We ran GGA-PBEsol on a neutral Sb(Sc) center in a sheet of ScSbSeTe2 (35-atom supercell, referenced to the pure elements) and found that its formation energy is 2.48 eV.
We ran GGA-PBEsol on a (110) thin film of BP (roughly 10 Å in thickness, outermost P sites occupied by N) and found that its mean distance to the nearest neighbour is 1.766 Å, its height between the outermost atoms is 6.982 Å and its distance from a replaced site to the nearest atom of the rest of the film is 1.537 Å.
When the (1 1 0) surface of orthorhombic tridymite (SiO2) [C2221] (slab thickness = 4.4 Å) is calculated with PET-OMAD-S (machine-learned potential), the surface energy is 0.55 J/m2. Measurements on SiO2 (amorphous) find a mean surface energy of 0.27 J/m² (surface enthalpy).
When a neutral P(Ga) center (next to 1 As and 3 P) in Ga2In4P3As3 [Cm] (36-atom supercell, referenced to the pure elements) is calculated with r²SCAN, the formation energy is 2.63 eV.
When the (110) surface of Cs2SiF6 [Fm-3m] (6.3 Å film) is calculated with GGA-PBEsol, the ionization potential is 7.73 eV.
We ran GGA-PBEsol on the (1 0 0) surface of Ni2CoSi6 [I4/mmm] (slab thickness = 5.7 Å) and found that its mean distance to the nearest neighbour is 2.297 Å, its distance between the film's outermost nuclei is 3.897 Å and its shortest distance between two atoms is 2.262 Å.
When the (11-20) surface of Ga3PAsSb [P3m1] (slab thickness = 4.1 Å) is calculated with GGA-PBEsol, the calculated band gap is 1.39 eV.
When the (11-20) surface of Mg2SrCO [P3m1] (slab thickness = 7.5 Å) is calculated with vdW-DF-cx, the work function is 2.22 eV.